compound & theory & remark & stretched Ta-C bond length in the TS geometry (bond breaking) [Å] & rigid-slab imaginary frequency at the first-order saddle point, given as a positive number [cm⁻¹] & net adsorbate charge at the transition state from Bader analysis [e] & zero-point vibrational energy correction to the forward reaction barrier [eV] \\
\hline
the reaction Ta(NH3)Cp(CO)3* → Ta(NH3)Cp(CO)2* + CO* on N-terminated ε-TaN(10-11) & rev-vdW-DF2 & the barrier may be too low, as DFT didn't follow the whole path & 3.26 & 114 & -2.56 & -0.03 \\